First-principles data

Sr3P4(010) surface (space group Fdd2), 8.6 Å film / DFT (r2SCAN) / surface formation energy 0.60 J m⁻²